Calculated properties

Calculations on an adlayer of BH on Rh(211) (1.07 nm² cell) with RPBE//rev-vdW-DF2 (remark: the surface itself rearranges) yield a mean formation energy per adsorbate (23.4 per nm², against BH3(g) and H2(g)) of -1.17 eV.
Calculations on O in an interstitial position (Oᵢ) in GaN (spin-polarized, total moment 1 μB at charge state -1 and 0 μB at charge state -2, not the lowest-energy structure but a metastable one at charge state -2) with r2SCAN (remark: one charge is never the lowest (negative U); such energies were too low in their lab check) yield a vertical photoionization energy (electron release from charge -2) of 1.35 eV and a vertical emission energy if radiative (hole capture at charge -2) of 1.02 eV.
With r2SCAN, we obtain for an O atom (bonded to 3 In and 1 Ga; 2.74 Å from the defect) at an O vacancy holding two H (charge +2; as one H on metal and a hydroxyl; the missing O was bonded to 2 In, 1 Ga and 1 Zn; nearest metals Ga at 1.9 Å, In at 2.2 Å, In at 2.6 Å, Zn at 2.6 Å and Zn at 3.5 Å) in amorphous InGaZnO4 of low density (4.75 g/cm³) (remark: such values missed their lab check; a learned potential made the glass) a quadrupole coupling C_Q of ¹⁷O of 2.62 MHz and a field-gradient asymmetry η of 0.37.
Calculations on a substitutional Co dopant (Co_Si) in Si (charge 0, spin 1/2, about C3v symmetry, nucleus: Si with 4 Si at 2.34 to 2.36 Å, 3.91 Å from the atom with the most spin, mean of 3 alike) with r2SCAN on HSE06 geometries (remark: not fully relaxed; may be spin-contaminated) yield a net spin on the atom (in its Voronoi cell) of 0.025 electrons.
Calculations on the H–vacancy complex (Hᵢ–V_Al) in α-Al₂O₃ (charge 0, spin 1, about C1 symmetry, nucleus: O with 4 Al at 1.87 to 2.01 Å, 2.5 Å from the atom with the most spin) with HSE06 (remark: the ground state is unsure) yield a principal ¹⁷O hyperfine value (smallest in size) of 0.86 MHz, a principal ¹⁷O hyperfine value (middle in size) of 0.92 MHz, a principal ¹⁷O hyperfine value (largest in size) of -26.5 MHz and a core-polarization part of the isotropic ¹⁷O hyperfine coupling of 7.51 MHz.
Calculations on Ga on Si's site next to N on O's site in alpha-quartz SiO2 [P3221] (charge -1, spin 1/2, about C1 symmetry, nucleus: O with 2 Si at 1.60 to 1.62 Å, 2.68 Å from the atom with the most spin) with DD-PBE0 on HSE06 geometries yield an isotropic ¹⁷O hyperfine coupling a of -4.05 MHz, an axial ¹⁷O hyperfine coupling b (A∥ = a + 2b) of -1.20 MHz, a quadrupole coupling eQVzz/h of ¹⁷O of -5.37 MHz and a net spin on the atom (in its Voronoi cell) of 0.005 electrons.
With PBE0-D3(BJ)//ωB97X-D3(BJ), we obtain for the gas-phase ion-pair formation e⁻ + MoCl4(PMe3) → MoCl3(PMe3)⁺ + Cl⁻ + e⁻ (remark: not checked against measurements) a thermochemical threshold energy at 0 K of 6.35 eV.
With HISS, we obtain for interstitial H in amorphous In-Ga-Zn oxide (In:Ga:Zn = 2:2:1) (168-atom sample no. 6, Fermi level at the conduction band minimum, against ½H2) (remark: a learned potential made the glass; not checked against measurements; includes a lasting rearrangement of the glass) a formation energy at the most stable site (charge -1, as a hydroxyl beside two trapped electrons) of -0.13 eV.
With LAK + Landauer transport, we obtain for the Σ59 (553)[1-10] symmetric tilt grain boundary in fcc Ag (remark: the same calculation in r2SCAN missed its lab check) a specific resistance of 0.198 fΩ m², a mean electron reflection probability of 14.7 % and a Landauer conductance per area of 0.7467 ×10¹⁵ S/m².
Calculations on the band of the skeletal bend at Si bonded to three C and O (mixed with the skeletal bend at In bonded to six O; the lower in wavenumber of 2 such; one mode per cell) at the reacting site after the step O-H* + SiMe3(NMe2) → O-SiMe3* + HNMe2 on hydroxylated bixbyite In₂O₃(111) slab carrying 3.4 bridge-bonded OH per nm² (1.8 nm² surface cell) with r2SCAN+rVV10 (remark: such values missed their lab check in r2SCAN+rVV10; noisy force constants; the product may have lower forms; less sure, as it couples to atoms that were held) yield a harmonic wavenumber of 306 cm-1 and a harmonic wavenumber with D in place of H of 282 cm-1.
Calculations on the reaction CHC* → CH* + C* on Ru(0001) precovered with 3.9 CN per nm² (1.02 nm² cell) with RPBE//rev-vdW-DF2 (remark: not checked against measurements) yield a reaction energy (each species adsorbed separately) of 0.00 eV.
With a collision-limit estimate on ωB97M-V//PBE0-D3(BJ), we obtain for the gas-phase reaction W(OEt)6 → W(OEt)5 + OEt (remark: not checked against measurements) a log10 of an upper bound on the high-pressure rate constant in s⁻¹ (200 °C) of -11.8, a log10 of an upper bound on the high-pressure rate constant in s⁻¹ (300 °C) of -6.0 and a log10 of an upper bound on the high-pressure rate constant in s⁻¹ (400 °C) of -2.0.
Calculations on the band of the bend of CH bonded to two C and Hf (the 4th highest in wavenumber of 5 such; 2 modes per cell) at the reacting site after the step N-H* + HfCp(NMe2)3 → N-Hf(C5H5)(NMe2)2* + HNMe2 on β-Si3N4(0001) with 6.0 NH2 and 6.0 NH per nm² (1.5 nm² cell) with r2SCAN+rVV10 (remark: such values missed their lab check in r2SCAN+rVV10; the product may have lower forms) yield a harmonic wavenumber of the band's lowest mode of 905 cm-1 and a harmonic wavenumber of the band's highest mode of 924 cm-1.
Calculations on a (110) slab of TiSi [Pnma, no. 62] (outer planes as cut: Ti/Si/Si/Ti at depths of 0.0/0.4/0.7/1.1 Å, axes: 6.5 × 3.6 × 5.0 Å) with optB88-vdW//rev-vdW-DF2 (remark: not checked against measurements) yield a work function of 4.26 eV.
With scalar-relativistic r2SCAN, we obtain for an isolated pair of neutral Fe and Hg atoms (lowest electronic state found) a highest occupied orbital energy (2.4 Å apart) of -3.60 eV and a highest occupied orbital energy (2.6 Å apart) of -3.92 eV.
Calculations on TiP [P6₃/mmc, no. 194] (structure optimized with r2SCAN) with LAK + Boltzmann transport with a constant mean free path (remark: not checked against measurements) yield a transverse orbital magnetoresistance Δρ/ρ (averaged over three axes, with field times mean free path at 100 T nm) of 2.3 %, a transverse orbital magnetoresistance Δρ/ρ (averaged over three axes, with field times mean free path at 1000 T nm) of 54 %, a longitudinal orbital magnetoresistance Δρ/ρ (averaged over three axes, with field times mean free path at 100 T nm) of 1.2 % and a longitudinal orbital magnetoresistance Δρ/ρ (averaged over three axes, with field times mean free path at 1000 T nm) of 19 %.
With LAK ΔSCF on r2SCAN geometries, we obtain for an In atom (neighbours O at 2.04, 2.07, 2.12, 2.17 and 2.18 Å; nearest metal Zn at 2.98 Å; 2.54 Å from the defect) at interstitial H (charge +1; as a hydroxyl; nearest metals Ga at 2.5 Å, In at 2.5 Å, In at 2.5 Å, Zn at 2.7 Å and In at 3.3 Å) in non-crystalline In–Ga–Zn oxide with [In]:[Ga]:[Zn] = 4:1:1 (remark: not checked against measurements; a learned potential made the glass; without the cell's charged background, about 0.2 eV higher per unit of positive charge) a core-level In 3d binding-energy shift (relative to its element's mean in the defect-free film) of 0.29 eV.
With rev-vdW-DF2//r2SCAN+rVV10, we obtain for an inhibitor layer of hexamethyldisilazane (bound by SiMe3(NHSiMe3) → Si2C6H18N* + ½ H2) on clean (111) facet of Cu (surface cell area 1.48 nm²) (remark: r2SCAN+rVV10 missed its lab check on layers' densities and losses; the full layer is unfavourable at 200 °C and 100 Pa; this layer may not form) a reaction energy per added molecule (from 2 to 2.7 per nm²) of 0.25 eV and a reaction energy per added molecule (from 2.7 to 3.4 per nm²) of 2.45 eV.
With scalar-relativistic CCSD(T), we obtain for an isolated pair of neutral Kr and Te atoms (lowest electronic state found, relative to the separate atoms) (remark: not checked against measurements) an interaction energy (0.9 Å apart) of 363.3 eV, an interaction energy (1 Å apart) of 236.8 eV, an interaction energy (1.1 Å apart) of 159.6 eV, an interaction energy (1.2 Å apart) of 109.8 eV, an interaction energy (1.3 Å apart) of 76.13 eV and an interaction energy (1.4 Å apart) of 52.74 eV.
Calculations on an H atom (of a hydroxyl; nearest O at 0.980 and 2.06 Å; its O has In at 2.16 Å (which has 5 O), In at 2.22 Å (6 O)) at interstitial H (charge +1; as a hydroxyl; nearest metals Zn at 2.5 Å, In at 2.6 Å, In at 2.7 Å, In at 2.9 Å and In at 3.2 Å) in non-crystalline In–Ga–Zn oxide with [In]:[Ga]:[Zn] = 2:1:1 with r2SCAN (remark: such values missed their lab check, which had only other elements; a learned potential made the glass) yield a quadrupole coupling C_Q of ²H of 0.256 MHz and a field-gradient asymmetry η of 0.03.
With binary-encounter-Bethe (BEB) theory on Hartree-Fock orbitals with an ωB97M-V threshold, we obtain for gaseous MoCp(OMe) (name: (cyclopentadienyl)(methoxo)molybdenum) (remark: not checked against measurements; Hartree-Fock's electronic state may differ from DFT's) a peak total electron-impact ionization cross section of 20.8 Å² and an electron energy at the peak of the ionization cross section of 74 eV.
Calculations on the aqueous ligand substitution [WO₂(C₃H₃O₄)(OH)(H₂O)] + C₃H₄O₄ → [WO₂(C₃H₃O₄)₂(H₂O)] + H₂O (ligand, in any protonation state: malonate) with ωB97M-V/C-PCM//B3LYP-D4 with no outer waters (remark: not checked against measurements, and ωB97M-V/SMD's mean absolute error on binding constants is 8.1 log units) yield a log10 of the equilibrium constant at 25 °C of -6.5.
Calculations on AlF* + H* → Al* + HF* on the Mo(321) surface with RPBE//rev-vdW-DF2 yield an activation barrier from the separately adsorbed reactants of 2.15 eV.
With transition-state theory on HSE06-D3(BJ)//r2SCAN+rVV10, we obtain for the ligand transfer O* + SF4 → O-SF3* + F*, which hands F to a top Co atom (originally bonded to 5 O) on clean (100) surface of CoO (1.42 nm² supercell) (remark: not checked against measurements; a higher saddle may lie on the way; a surface atom is also pulled from its site) a log10 of the rate constant of crossing the barrier in s⁻¹ (from the adsorbed state, 150 °C) of -4.3, a log10 of the rate constant of crossing the barrier in s⁻¹ (from the adsorbed state, 250 °C) of -1.0 and a log10 of the rate constant of crossing the barrier in s⁻¹ (from the adsorbed state, 350 °C) of 1.2.
With r2SCAN+rVV10, we obtain for Mo(NtBu)2(NMe2)2 adsorbed on bare W(110) (molecular adsorption, coverage 0.67 nm⁻²) (remark: this method missed its lab check; partly dissociated, with a bond stretched by over 18%; at best metastable, as a reacted form is lower in r2SCAN+rVV10) an adsorption energy (negative if bound) of -5.11 eV.
With ωB97X-D3(BJ), we obtain for gaseous HfCp2⁺ (doublet, cation of: bis(cyclopentadienyl)hafnium) a shortest Hf-C distance (center to ligand) of 2.387 Å, a longest Hf-C distance (center to ligand) of 2.469 Å and a Cp-Hf-Cp angle of 142 degrees.
Calculations on a Zn atom (bonded to 5 O; 3.55 Å from the defect) at an O vacancy (charge 0; the missing O was bonded to 1 In, 2 Ga and 1 Zn; nearest metals Ga at 1.6 Å, Ga at 1.7 Å, Zn at 1.8 Å, In at 2.8 Å and Ga at 3.2 Å) in non-crystalline In–Ga–Zn oxide with [In]:[Ga]:[Zn] = 1:3:6 with r2SCAN (remark: not checked against measurements; a learned potential made the glass; with the core hole its sign may differ) yield an initial-state Zn 1s binding-energy shift (relative to its element's mean in the defect-free film) of -0.48 eV and an initial-state Zn 1s binding-energy shift (relative to the same atom without the defect) of -0.06 eV.
Calculations on the gas-phase reaction ZrCp2Me2 + NH3 → ZrCp2Me(NH2) + CH4 with ωB97M-V//PBE0-D3(BJ) (remark: not checked against measurements; the barrier from the reactants' complex may be much higher) yield an activation enthalpy at 298 K (one step, from separated reactants) of 71.1 kJ/mol, a Gibbs energy of activation at 298 K and 1 bar (one step, from separated reactants) of 120 kJ/mol, a Gibbs energy of activation at 500 K and 1 bar (one step, from separated reactants) of 153 kJ/mol and a Gibbs energy of activation at 700 K and 1 bar (one step, from separated reactants) of 186 kJ/mol.
With RPBE//r2SCAN+rVV10, we obtain for the reaction C2H5* → H* + C2H4(g) (β-hydride elimination; the group's β H atom goes to a surface Ga atom that is two bonds from its site) at the two atoms of one dimer (Ga-C2H5 and bare As) on otherwise clean GaAs(001)-c(4×4)α (dimer in the middle position of its block, in-plane cell area 1.28 nm²) (remark: not checked against measurements) a reaction energy (to the separated products) of 1.31 eV, a reaction energy (to the adsorbed products, before desorption) of 1.27 eV and a desorption energy of the gaseous product of 0.04 eV.
With PBEsol, we obtain for brookite TiO2 with 1 Al for Ti and 1 P for Ti in 16 formula units (energetically preferred among sampled configurations, mechanically free) (remark: the same calculation in r2SCAN+rVV10 missed its lab check; the rutile cell can't hold a distortion that may lower it; these methods wrongly put other TiO2 phases below rutile; the brookite cell's phonons weren't tested) an energy relative to the rutile phase of -28.2 meV per formula unit.
Calculations on one impact of a neutral 14.3 eV Xe atom on Pt(111) without adsorbates (incident angle 45° (0° = normal), undeflected path 0.97 Å from one Pt and 1.34 Å from a second, both in the topmost layer, sample at 0 K) with r2SCAN molecular dynamics (remark: one trajectory, not a mean) yield a kinetic energy of the atoms that stay (at the run's end, after 347 fs) of 2.84 eV, a gain in potential energy (at the run's end, after 347 fs) of 2.40 eV and an energy carried off by the damping that stands for the surrounding solid (at the run's end, after 347 fs) of 2.08 eV.
With CCSD(T)//ωB97X-D3(BJ), we obtain for the unimolecular decomposition of SiO(OH)(g) to Si(OH)(g) and O(g) (remark: not checked against measurements) a bond dissociation energy at 0 K of 5.65 eV.